DFT results

Within DFT (LDA), SrNiAu2 in R3m (remark: without LO-TO splitting) is found to have a highest optical phonon frequency at Γ of 209 1/cm.
Ga3NAs2 in I-4m2 was studied in DFT (r2SCAN) (remark: without LO-TO splitting), where its highest optical phonon frequency at Γ equals 452 1/cm.
BSeCl in Amm2 (+1% [010] uniaxial strain) was studied in rVV10 (remark: without LO-TO splitting), where its highest optical phonon frequency at Γ equals 944 1/cm.
Within PET-OMat-S (machine-learned potential), CaLaCu4 in Imm2 (on the lattice of CaLaAu4) (remark: without LO-TO splitting) is found to have a highest optical phonon frequency at Γ of 159 1/cm.
CdSnZn2Te4 in C2/m ((010) plane strained biaxially by +3%) was studied in DFT (r2SCAN) (remark: without LO-TO splitting), where its highest optical phonon frequency at Γ equals 138 1/cm.
B7P4Sb3 in R3m was studied in PET-OMAD-S (machine-learned potential) (remark: without LO-TO splitting), where its highest optical phonon frequency at Γ equals 777 1/cm.
Within SOGGA, TiZn2Si in P4/mmm (remark: without LO-TO splitting) is found to have a highest optical phonon frequency at Γ of 352 1/cm.
In4P2BiSb in P-4m2 was studied in DFT (r2SCAN) (remark: without LO-TO splitting), where its highest optical phonon frequency at Γ equals 292 1/cm.
Within DFT (r2SCAN), Li3TaSe2Te2 in Cmm2 (+0.75% [010] uniaxial strain) (remark: without LO-TO splitting) is found to have a highest optical phonon frequency at Γ of 379 1/cm.
Within CHGNet 0.3.0 (machine-learned potential), chromium monoxide in P4_2/mmc (remark: not the ground state; without LO-TO splitting) is found to have a highest optical phonon frequency at Γ of 369 1/cm.
Within DFT (PBEsol), In2Ga3As4P in I-4m2 (remark: without LO-TO splitting) is found to have a highest optical phonon frequency at Γ of 325 1/cm.
P3Cl in Cmc2_1 was studied in vdW-DF3-opt2 (remark: without LO-TO splitting), where its highest optical phonon frequency at Γ equals 456 1/cm.